Calculated properties

According to HSE06 hybrid DFT, a magnesium–oxygen defect pair (Mg_B–O_N) in h-BN (No. 194) (at the measured lattice, charge +1, spin 1/2, about Cs symmetry, nucleus: O with 2 B at 1.41 Å and 1 Mg at 1.95 Å, part of the defect, 2.78 Å from the atom with the most spin) has an isotropic hyperfine parameter a for ¹⁷O of 5.36 MHz, an anisotropic ¹⁷O hyperfine coupling constant b (A∥ = a + 2b) of 0.28 MHz, a C_Q(¹⁷O) of -5.47 MHz, a η_Q of 0.84, a Voronoi atomic spin population ρ of 0.000 electrons and a local s-channel spin population (PAW-sphere projection) of -0.001 electrons.

At the r2SCAN+rVV10 on rescaled r2SCAN geometries level, one S atom captured by the V monovacancy in VSi₂ (No. 180) (remark: not checked against measurements) shows a log10 of the vacancy concentration per host atom required to trap 50% of the S at 100 °C of -50.7, a log10 of the vacancy concentration per host atom required to trap 50% of the S at 400 °C of -28.7 and a log10 of the vacancy concentration per host atom required to trap 50% of the S at 800 °C of -18.5.

According to RPBE//rev-vdW-DF2, the CH₂OH* → CHOH* + H* step on the (101) face of Al/Cu-terminated θ-CuAl₂ has an E_TS − E_IS, with the adsorbed reactant as initial state of 1.43 eV.

According to transition-state theory with Eckart tunneling on ωB97M-V//ωB97X-D3(BJ), the gas-phase addition W((CH3)3CN)2(N(CH3)2)2 + NH3 → W((CH3)3CNH)((CH3)3CN)(N(CH3)2)2(NH2) (remark: not checked against measurements; may be far slower at low pressure) has a log10 of the high-pressure-limit rate constant (cm³ molecule⁻¹ s⁻¹) at 100 °C of -26.6, a log10 of the high-pressure-limit rate constant (cm³ molecule⁻¹ s⁻¹) at 200 °C of -24.2, a log10 of the high-pressure-limit rate constant (cm³ molecule⁻¹ s⁻¹) at 300 °C of -22.5 and a log10 of the high-pressure-limit rate constant (cm³ molecule⁻¹ s⁻¹) at 400 °C of -21.3.

According to PBEsol ΔSCF on HSE06 geometries, a Zn atom (bonded to 3 O at 1.92 to 2.04 Å and 1 S at 2.26 Å; bonded to the added S; 1.6 Å into the amorphous InGaZn4O7 from the interface) at an O vacancy with added S (charge 0; 0.1 Å into the amorphous Al2O3 from the interface) in a stack of amorphous Al2O3 on amorphous InGaZn4O7 (remark: atoms' shifts narrowly missed their lab check; one small model of the interface; includes a wider rearrangement of the stack) has a Zn 2p core-level shift with respect to the mean binding energy in the interior of a-InGaZn₄O₇ without the defect of 0.31 eV, a zinc 2p chemical shift excluding final-state screening, referred to the average photoemission line inside the amorphous InGaZn₄O₇ film without the defect of 0.49 eV and a screening contribution to the Zn 2p binding-energy shift with respect to the average inside the a-InGaZn₄O₇ without the defect of -0.18 eV.

According to DD-r2SCAN, aluminum-site potassium in wurtzite AlN (overall spin moment 1 μB when the defect charge is -1, 0 μB when it is -2) (remark: such values missed their lab check) has an E_rel (q = -1, from the q = -2 geometry) of 0.90 eV, a Huang–Rhys factor in charge state -1, starting from the geometry of charge state -2 of 19, an effective phonon frequency ħΩ for charge state -1 in the -1/-2 configuration coordinate diagram of 41 meV, an E_rel (q = -2, from the q = -1 geometry) of 0.96 eV, a Huang–Rhys factor in charge state -2, starting from the geometry of charge state -1 of 19 and an effective phonon frequency ħΩ for charge state -2 in the -1/-2 configuration coordinate diagram of 44 meV.

According to rev-vdW-DF2, gaseous YbC10H12N, the monomer of Yb2(C5H5)4(NH2)2 (from the crystal with space group I222) has a permanent electric dipole moment (μ) of 0.26 D and a lowest ω_harm of 6 cm-1.

According to HSE06 on r2SCAN geometries, a Zn atom (bonded to 3 O and 1 H; to 4 O without the defect; 1.69 Å from the defect) at an O vacancy holding two H (charge 0; as two H on metals; the missing O was bonded to 4 Zn; nearest metals Zn at 1.7 Å, Zn at 2.0 Å, Zn at 2.1 Å, Zn at 2.6 Å and In at 3.1 Å) in amorphous In-Zn oxide (In:Zn = 1:5) (remark: such values missed their lab check; a learned potential made the glass; the sign means little, as η is near 1) has a ⁶⁷Zn C_Q of 29.3 MHz.

At the r2SCAN molecular dynamics level, the Al knock-on in AlF₃ (176-atom α-AlF₃ supercell at 0 K, 6-fold F-coordinated recoil atom, v ∥ [0.3 0.7 -1 0.59], 9° to the nearest bond, b = 0.3 Å for the F atom 1.8 Å ahead) (remark: not checked against measurements; from the kinematics of one head-on collision with a free atom) shows a kinematic threshold energy E_th of incident Xe ions for any lasting lattice damage of 114 eV and an electron beam energy threshold for any lasting displacement damage of 524 keV.

At the r2SCAN meta-GGA level, an In atom (bonded to 5 O at 2.07 to 2.45 Å) in amorphous In-Zn oxide (In:Zn = 5:1) (defect-free, quenched sample 3) (remark: such values missed their lab check, which had only other elements; a learned potential made the glass) shows a QCC C_Q for In-115 of -218 MHz and an asymmetry parameter η of the electric field gradient tensor of 0.85.

According to r2SCAN meta-GGA, a vacancy–hydrogen defect pair (V_Al–Hᵢ) in theta-Al₂O₃ (charge 0, C1 symmetry, local vibrational mode: the only one, mainly a stretch of O-H) has an anharmonic fundamental wavenumber without mode coupling of 3538 cm-1, an anharmonic v = 0 → 2 transition wavenumber of 6895 cm-1, an anharmonic fundamental ν_01 after H → D isotopic substitution of 2610 cm-1, a hydrogen-to-deuterium ratio of anharmonic vibrational wavenumbers of 1.355 and a relative anharmonic shift from the harmonic wavenumber of -4.7 %.

At the r2SCAN molecular dynamics level, the recoil ejection of CuO from the surface of initially bare Cu(111), then modified (added O: 1.5 per nm²) (kick along the outward normal to the group CuO as a whole with ligands that it shared with its neighbours, which has 9 Cu-Cu and 2 O-Cu bonds to the surface and whose Cu lies 1.09 Å below the highest atom, 0.66 nm² cell at 0 K, one trajectory after a recoil of 7.744 eV) shows a largest displacement of any substrate atom when the CuO fragment breaks free of the surface of 0.29 Å.

According to RPBE on rescaled r2SCAN geometries, a free-standing 0.56 nm diameter [100] nanowire of TiAl (P4/mmm) (indices of the four-atom cell, 6 atoms per repeat, as Al3Ti3) (remark: not checked against measurements) has an excess energy with respect to bulk at 0 K of 1.472 eV/atom and an energy relative to bulk, normalised to the nominal surface area (T = 0 K) of 1.99 J/m^2.

According to LAK on r2SCAN geometries, an O atom (bonded to 2 In and 2 Zn; 3.06 Å from the defect) at an O vacancy (charge +2; the missing O was bonded to 4 Zn; nearest metals Zn at 1.9 Å, Zn at 2.1 Å, Zn at 2.4 Å, Zn at 2.9 Å and Zn at 2.9 Å) in amorphous In-Zn-O with In:Zn = 1:3 (remark: such values missed their lab check; a learned potential made the glass) has a ¹⁷O quadrupolar coupling constant C_Q of -1.09 MHz.

At the ωB97M-V/SMD//B3LYP-D4 level, H₃O⁺-assisted hydrolysis of Si(OH)₂F–OSi(OH)₃ (a cluster mimicking SiO₂) at the Si–O bond in water (associative attack at 1 molar etchant, with 4 more water molecules included explicitly) (remark: this method missed its lab check; probably too high, as the hydronium must stay beside the bond) shows a Gibbs free energy of activation ΔG‡ at 25 °C for the greatest climb from the reactants or any previously reached minimum of 68.2 kJ mol⁻¹, a common logarithm of the transition-state theory (TST) rate per bond per second in 1 molar etchant at 25 °C of 0.9 and a log_10 of the per-bond second-order Eyring rate constant (M⁻¹ s⁻¹) at 25 °C in the dilute limit of 0.9.

According to r2SCAN+rVV10, the ligand transfer F* + PCl3 → Cl* + PFCl2, which hands Cl to a top Hf atom (originally bonded to 5 F and 3 O) on F-terminated m-HfO₂(1̄11) (18.3 F nm⁻²) (1.31 nm^2 surface supercell) (remark: this method missed its lab check on barriers; a lower path may exist; the starting site has a lower form; the surface is metastable, as it has a lower form) has an activation energy from the adsorbed state of 1.51 eV, an energy of the TS referenced to the separated reactants of 0.96 eV and a barrier for the reverse step, starting from the adsorbed products of 0.82 eV.